Calculated properties

At the DFT (r2SCAN) level, NaCuH3 (I4/mcm) shows a logarithmic moment ω_log of the Eliashberg spectral function at the r2SCAN level of 82.9 meV, a London magnetic penetration depth of the defect-free crystal from r2SCAN of 47 nm, a coherence length ξ of the defect-free superconductor calculated with the r2SCAN functional of 165 nm, a r2SCAN superconducting gap anisotropy on the Fermi surface of 28 % and a λ⟨ω²⟩ (r2SCAN) of 4992 meV².
At the DFT (r2SCAN) level, A15 Mo3Sn (Pm-3n) shows a logarithmic moment ω_log of the Eliashberg spectral function at the r2SCAN level of 20.6 meV, a London magnetic penetration depth of the defect-free crystal from r2SCAN of 45 nm, a coherence length ξ of the defect-free superconductor calculated with the r2SCAN functional of 422 nm, a r2SCAN superconducting gap anisotropy on the Fermi surface of 39 % and a λ⟨ω²⟩ (r2SCAN) of 237 meV².
According to DFT (r2SCAN), LuGa3 (Pm-3m) has a logarithmic moment ω_log of the Eliashberg spectral function at the r2SCAN level of 12.8 meV, a London magnetic penetration depth of the defect-free crystal from r2SCAN of 33 nm, a coherence length ξ of the defect-free superconductor calculated with the r2SCAN functional of 362 nm, a r2SCAN superconducting gap anisotropy on the Fermi surface of 28 % and a λ⟨ω²⟩ (r2SCAN) of 134 meV².
According to DFT (r2SCAN), Y5GaAl2Si7 (P-6m2) has a logarithmic moment ω_log of the Eliashberg spectral function at the r2SCAN level of 15.2 meV, a London magnetic penetration depth of the defect-free crystal from r2SCAN of 64 nm, a coherence length ξ of the defect-free superconductor calculated with the r2SCAN functional of 77 nm, a r2SCAN superconducting gap anisotropy on the Fermi surface of 56 % and a λ⟨ω²⟩ (r2SCAN) of 406 meV².
According to DFT (r2SCAN), ZrTaC2 (R-3m) has a logarithmic moment ω_log of the Eliashberg spectral function at the r2SCAN level of 30.1 meV, a London magnetic penetration depth of the defect-free crystal from r2SCAN of 40 nm, a coherence length ξ of the defect-free superconductor calculated with the r2SCAN functional of 166 nm, a r2SCAN superconducting gap anisotropy on the Fermi surface of 30 % and a λ⟨ω²⟩ (r2SCAN) of 1238 meV².
According to DFT (r2SCAN), PtZnGe (P42/mmc) has a logarithmic moment ω_log of the Eliashberg spectral function at the r2SCAN level of 6.9 meV, a London magnetic penetration depth of the defect-free crystal from r2SCAN of 45 nm, a coherence length ξ of the defect-free superconductor calculated with the r2SCAN functional of 178 nm, a r2SCAN superconducting gap anisotropy on the Fermi surface of 16 % and a λ⟨ω²⟩ (r2SCAN) of 117 meV².
At the DFT (r2SCAN) level, Pd2CuH2 (I4/mmm) shows a logarithmic moment ω_log of the Eliashberg spectral function at the r2SCAN level of 38.6 meV, a London magnetic penetration depth of the defect-free crystal from r2SCAN of 44 nm, a coherence length ξ of the defect-free superconductor calculated with the r2SCAN functional of 152 nm, a r2SCAN superconducting gap anisotropy on the Fermi surface of 95 % and a λ⟨ω²⟩ (r2SCAN) of 1657 meV².
According to DFT (r2SCAN), Na2PtH2 (I4/mmm) has a logarithmic moment ω_log of the Eliashberg spectral function at the r2SCAN level of 13.1 meV and a λ⟨ω²⟩ (r2SCAN) of 167 meV².
According to DFT (r2SCAN), NaCaPdH6 (F-43m) has a logarithmic moment ω_log of the Eliashberg spectral function at the r2SCAN level of 70.2 meV, a London magnetic penetration depth of the defect-free crystal from r2SCAN of 74 nm, a coherence length ξ of the defect-free superconductor calculated with the r2SCAN functional of 77 nm, a r2SCAN superconducting gap anisotropy on the Fermi surface of 12 %, a λ⟨ω²⟩ (r2SCAN) of 7161 meV² and a Bc(0 K) of 45 mT.
According to DFT (r2SCAN), Li2AgIn (F-43m) has a logarithmic moment ω_log of the Eliashberg spectral function at the r2SCAN level of 12.1 meV, a London magnetic penetration depth of the defect-free crystal from r2SCAN of 31 nm, a coherence length ξ of the defect-free superconductor calculated with the r2SCAN functional of 4668 nm and a λ⟨ω²⟩ (r2SCAN) of 173 meV².
At the DFT (r2SCAN) level, MgTiRh2 (Fm-3m) shows a logarithmic moment ω_log of the Eliashberg spectral function at the r2SCAN level of 19.0 meV and a twice the first moment of the Eliashberg function α²F(ω) of 34 meV².
At the DFT (r2SCAN) level, NbRu2Zn (Fm-3m) shows a logarithmic moment ω_log of the Eliashberg spectral function at the r2SCAN level of 18.1 meV, a London magnetic penetration depth of the defect-free crystal from r2SCAN of 48 nm, a coherence length ξ of the defect-free superconductor calculated with the r2SCAN functional of 296 nm, a r2SCAN superconducting gap anisotropy on the Fermi surface of 83 % and a λ⟨ω²⟩ (r2SCAN) of 199 meV².
At the DFT (r2SCAN) level, CoBe2Si (I4/mmm) shows a logarithmic moment ω_log of the Eliashberg spectral function at the r2SCAN level of 21.8 meV, a London magnetic penetration depth of the defect-free crystal from r2SCAN of 46 nm, a coherence length ξ of the defect-free superconductor calculated with the r2SCAN functional of 43 nm, a r2SCAN superconducting gap anisotropy on the Fermi surface of 82 % and a λ⟨ω²⟩ (r2SCAN) of 849 meV².
At the DFT (r2SCAN) level, Sc2TcBe (Fm-3m) shows a logarithmic moment ω_log of the Eliashberg spectral function at the r2SCAN level of 20.1 meV, a London magnetic penetration depth of the defect-free crystal from r2SCAN of 51 nm, a coherence length ξ of the defect-free superconductor calculated with the r2SCAN functional of 104 nm, a r2SCAN superconducting gap anisotropy on the Fermi surface of 9 % and a λ⟨ω²⟩ (r2SCAN) of 437 meV².
At the DFT (r2SCAN) level, Li6TlGe (P4/mmm) shows a logarithmic moment ω_log of the Eliashberg spectral function at the r2SCAN level of 10.4 meV, a London magnetic penetration depth of the defect-free crystal from r2SCAN of 47 nm, a coherence length ξ of the defect-free superconductor calculated with the r2SCAN functional of 248 nm, a r2SCAN superconducting gap anisotropy on the Fermi surface of 47 %, a λ⟨ω²⟩ (r2SCAN) of 308 meV² and a Bc(0 K) of 22 mT.
According to DFT (r2SCAN), ZrNiBi (F-43m) has a logarithmic moment ω_log of the Eliashberg spectral function at the r2SCAN level of 11.7 meV, a London magnetic penetration depth of the defect-free crystal from r2SCAN of 59 nm, a coherence length ξ of the defect-free superconductor calculated with the r2SCAN functional of 155 nm, a r2SCAN superconducting gap anisotropy on the Fermi surface of 32 % and a twice the first moment of the Eliashberg function α²F(ω) of 122 meV².